Crystal & Symmetry & Functional & Hyperbolic window width [eV] & Mean interband ε″ (800–2500 nm) \\
\hline
V5Co & Cmmm & r2SCAN meta-GGA & 0.00 & 51 \\
Mg$_2$Pd$_9$Y & R$\bar{3}$m & r2SCAN meta-GGA & 0.00 & 53 \\
Ba$_2$PtZn$_3$ & Fmmm & r2SCAN meta-GGA & 0.00 & 30 \\
SrLaAu & Cmcm & r2SCAN meta-GGA & 0.00 & 38 \\
Ga$_4$IrNi$_3$Y$_2$ & P$\bar{4}$m2 & r2SCAN meta-GGA & 0.00 & 35 \\
Ni$_5$Si$_2$ & C2/c & r2SCAN meta-GGA & 0.00 & 38 \\
BaPd$_2$Zn$_2$ & Fddd & r2SCAN meta-GGA & 0.00 & 26 \\
Fe$_6$RhSi & P4/mmm & r2SCAN meta-GGA & 0.00 & 41 \\
Ga$_2$MgPd$_4$Y & R$\bar{3}$m & r2SCAN meta-GGA & 0.00 & 22 \\
Ni$_2$Sc$_2$Zn & C2/c & r2SCAN meta-GGA & 0.00 & 41 \\
CuScZn$_3$ & P2$_1$/m & r2SCAN meta-GGA & 0.00 & 48 \\
GaN$_2$SbTi$_4$ & P$\bar{6}$m2 & r2SCAN meta-GGA & 0.00 & 37 \\